First-principles data

SrPd2GaSi (P4/nmm, No. 129), In substitutional on Si, sublattice concentration 1/8 | PBEsol | density of states within about 0.4 eV of the Fermi level: 0.517 states/eV per atom
VFeCoGa (F-43m, No. 216) | r2SCAN+rVV10 | density of states within about 0.4 eV of the Fermi level: 0.643 states/eV per atom | spin polarisation near the Fermi level: 46.12 % | largest spin moment on one atom: 1.025 μB
Ti5TaAl6 (Cmmm, No. 65) | HSE06 | density of states within about 0.4 eV of the Fermi level: 0.510 states/eV per atom
Cu3Sn2Bi (P63/mmc), Sb substituting for Sn, 1 in 12 | r2SCAN | density of states within about 0.4 eV of the Fermi level: 0.389 states/eV per atom
MoPt7 (I4/mmm, No. 139), neutral Pt antisite on the Mo site, cell size N_atoms = 40 | LDA (VWN) | density of states within about 0.4 eV of the Fermi level: 1.117 states/eV per atom
NbNi4Al5 (P4/mmm, No. 123), neutral Al vacancy (site 3 of 3), cell size N_atoms = 40 | PBEsol | density of states within about 0.4 eV of the Fermi level: 0.476 states/eV per atom
Si4C (C2/m, No. 12), neutral Si vacancy (site 2 of 4), cell size N_atoms = 30 | GFN1-xTB (tight binding) | density of states within about 0.4 eV of the Fermi level: 0.322 states/eV per atom
TaMo3Se6Te2 (P-6m2, No. 187), In substitutional on Mo (site 1 of 2), sublattice concentration 1/12 | rVV10 (remark: doubtful: the cells may differ in a second way, such as a distortion that only some of them made, so their differences needn't come from the stated change) | density of states within about 0.4 eV of the Fermi level: 0.443 states/eV per atom